DFT results

Formula  Symmetry  Functional  Magnetic moment per atom [μB/atom]
sodium cuprate(III)  #14  r²SCAN+U+rVV10  0.00